Formula	Space group	System	Method	Remark	Result
Ni6MgAlC2	P4/mmm	+3% biaxial strain in the (001) plane, other dimensions held	PBE	-	mean distance to the closest neighbouring atom 2.079 Å; smallest first-neighbour distance of aluminum 2.616 Å; maximum distance from Al to its first-shell neighbors 2.762 Å
CdGeSe₂	P4mm	on the lattice of CdSnSe2	r2SCAN+rVV10	-	mean distance to the closest neighbouring atom 2.723 Å; average of the 4 shortest interatomic distances from the Ge site 2.810 Å
Cd₃F₂Br₄	I4/mmm	+2.4% biaxial strain in the (001) plane, other dimensions held	PBEsol	-	mean distance to the closest neighbouring atom 2.415 Å; smallest first-neighbour distance of fluorine 2.119 Å; maximum distance from F to its first-shell neighbors 2.119 Å
titanium tin sulfide (TiSn₃S₈)	R-3m	+3% uniaxial strain along [11-20], other dimensions held	PBEsol	-	mean distance to the closest neighbouring atom 2.500 Å; smallest first-neighbour distance of titanium 2.444 Å; maximum distance from Ti to its first-shell neighbors 2.456 Å
Y2ScAlO6	P4/mmm	on the lattice of La2ScAlO6	r²SCAN	-	mean distance to the closest neighbouring atom 2.070 Å; average of the 12 shortest interatomic distances from the Y site 2.775 Å
ordered Cd₀.₅Zn₀.₅S₀.₅Se₀.₅	P3m1	+2% biaxial strain in the (0001) plane, other dimensions held	PBE	-	mean distance to the closest neighbouring atom 2.470 Å; smallest first-neighbour distance of sulfur 2.372 Å; maximum distance from S to its first-shell neighbors 2.582 Å
V₂CO	R-3m	+2% biaxial strain in the (0001) plane, other dimensions held	PBEsol	-	mean distance to the closest neighbouring atom 2.064 Å; smallest first-neighbour distance of carbon 2.009 Å; maximum distance from C to its first-shell neighbors 2.009 Å
Mo₂NiCo intermetallic	P3m1	on the lattice of Mo2RuCo	r²SCAN	-	mean distance to the closest neighbouring atom 2.596 Å; average of the 12 shortest interatomic distances from the Ni site 2.662 Å
cubic gallium(III) phosphide	-	+1.5% shear strain between [110] and [001]	PBEsol	-	mean distance to the closest neighbouring atom 2.346 Å; smallest first-neighbour distance of gallium 2.346 Å; maximum distance from Ga to its first-shell neighbors 2.361 Å
Sc4GaN5	I4/mmm	on the lattice of Sc4InN5	PBEsol	-	mean distance to the closest neighbouring atom 2.221 Å; average of the 6 shortest interatomic distances from the Ga site 2.238 Å
ordered ZnGe₀.₅Si₀.₅N₂	Pc	+2% uniaxial strain along [001], other dimensions held	PBEsol	-	mean distance to the closest neighbouring atom 1.854 Å; smallest first-neighbour distance of germanium 1.851 Å; maximum distance from Ge to its first-shell neighbors 1.872 Å
indium(III) antimonide-I	-	+2% uniaxial strain along [001], other dimensions held	PBE	-	mean distance to the closest neighbouring atom 2.881 Å; smallest first-neighbour distance of antimony 2.881 Å; maximum distance from Sb to its first-shell neighbors 2.881 Å
yttrium orthochromite (YCrO₃)	Pnma	+2.4% shear strain between [100] and [001]	PBEsol	not the ground state	mean distance to the closest neighbouring atom 2.022 Å; smallest first-neighbour distance of oxygen 1.964 Å; maximum distance from O to its first-shell neighbors 2.281 Å
TiVGe₂Si₂	F222	+1.12% shear strain between [001] and [100]	PBEsol	-	mean distance to the closest neighbouring atom 2.535 Å; smallest first-neighbour distance of silicon 2.526 Å; maximum distance from Si to its first-shell neighbors 2.765 Å
ordered ZnS₀.₅Se₀.₅	P3m1	-2.25% uniaxial strain along [0001], other dimensions held	PBEsol	-	mean distance to the closest neighbouring atom 2.332 Å; smallest first-neighbour distance of selenium 2.396 Å; maximum distance from Se to its first-shell neighbors 2.418 Å
Cu₃Ag₃Sn₂ intermetallic	Pm	on the lattice of Au3Ag3Sn2	PBEsol	-	mean distance to the closest neighbouring atom 2.630 Å; average of the 12 shortest interatomic distances from the Cu site 2.867 Å
barium lead titanium oxide (BaPbTi₂O₆)	Amm2	on the lattice of BaPbZr2O6	PBEsol	-	mean distance to the closest neighbouring atom 2.019 Å; average of the 6 shortest interatomic distances from the Ti site 2.105 Å
GeSnS4	-	sheet, on the lattice of GeSnSe4	PBEsol	-	mean distance to the closest neighbouring atom 2.490 Å; thickness d from the bottommost to the topmost atom 2.777 Å; average of the 3 shortest interatomic distances from the S site 2.538 Å
TiRu intermetallic	Pm-3m	on the lattice of HfRu	PBEsol	-	mean distance to the closest neighbouring atom 2.777 Å; average of the 8 shortest interatomic distances from the Ti site 2.777 Å
rutile-type calcium dibromide	-	+2% uniaxial strain along [110], other dimensions held	PBEsol	-	mean distance to the closest neighbouring atom 2.879 Å; smallest first-neighbour distance of calcium 2.867 Å; maximum distance from Ca to its first-shell neighbors 2.941 Å
strontium indium phosphide (SrIn₂P₂)	P6₃/mmc	+3% uniaxial strain along [0001], other dimensions held	PBEsol	-	mean distance to the closest neighbouring atom 2.725 Å; smallest first-neighbour distance of strontium 3.089 Å; maximum distance from Sr to its first-shell neighbors 3.089 Å
ordered In₀.₅Ga₀.₅P₀.₇₅As₀.₂₅	Cm	on the lattice of In2Ga2P3Sb	PBEsol	-	mean distance to the closest neighbouring atom 2.465 Å; average of the 4 shortest interatomic distances from the As site 2.562 Å
ordered Hf₀.₂Zr₀.₈N	I4/m	+3.6% biaxial strain in the (100) plane, other dimensions held	PBE	-	mean distance to the closest neighbouring atom 2.289 Å; smallest first-neighbour distance of nitrogen 2.261 Å; maximum distance from N to its first-shell neighbors 2.406 Å
titania (TiO₂)	Fd-3m	on the lattice of GeO2	PBE	-	mean distance to the closest neighbouring atom 1.725 Å; average of the 4 shortest interatomic distances from the Ti site 1.725 Å
Ba-122 (Ba-122)	-	-1.5% biaxial strain in the (001) plane, other dimensions held	PBE	doubtful	mean distance to the closest neighbouring atom 2.518 Å; smallest first-neighbour distance of iron 2.307 Å; maximum distance from Fe to its first-shell neighbors 2.307 Å
AuBr	-	sheet, +1% biaxial strain in its plane	PBE	-	mean distance to the closest neighbouring atom 2.483 Å; thickness d from the bottommost to the topmost atom 3.948 Å; smallest first-neighbour distance of bromine 2.483 Å; maximum distance from Br to its first-shell neighbors 2.483 Å
niobium titanium nitride (Nb₃TiN₄)	P-6m2	-3% biaxial strain in the (0001) plane, other dimensions held	PBE	-	mean distance to the closest neighbouring atom 2.167 Å; smallest first-neighbour distance of titanium 2.141 Å; maximum distance from Ti to its first-shell neighbors 2.141 Å
Sn3HgSe4	R-3m	on the lattice of Pb3HgSe4	r²SCAN	-	mean distance to the closest neighbouring atom 3.020 Å; average of the 6 shortest interatomic distances from the Sn site 3.046 Å
MoTi2Se6	C2/m	on the lattice of MoSn2Se6	rVV10	-	mean distance to the closest neighbouring atom 2.632 Å; average of the 6 shortest interatomic distances from the Ti site 2.657 Å
bismuth zirconium tungsten oxide (Bi₂ZrWO₈)	C2	+2.4% biaxial strain in the (010) plane, other dimensions held	PBEsol	-	mean distance to the closest neighbouring atom 2.019 Å; smallest first-neighbour distance of zirconium 2.028 Å; maximum distance from Zr to its first-shell neighbors 2.290 Å
rocksalt scandium mononitride	Fm-3m	+3% uniaxial strain along [001], other dimensions held	PBE	-	mean distance to the closest neighbouring atom 2.253 Å; smallest first-neighbour distance of scandium 2.253 Å; maximum distance from Sc to its first-shell neighbors 2.321 Å
tantalum molybdenum nitride (TaMoN₂)	P-6	+3% uniaxial strain along [11-20], other dimensions held	PBEsol	-	mean distance to the closest neighbouring atom 2.072 Å; smallest first-neighbour distance of tantalum 2.143 Å; maximum distance from Ta to its first-shell neighbors 2.183 Å